Simulation summary

Within r2SCAN+rVV10, Tl2PbBi2O6 (P-3) is found to have a D_calc of 8.57 g/cm³, a signed distance to the hull of all other phases (positive above) of 86 meV/atom and an E_coh of 3.77 eV/atom.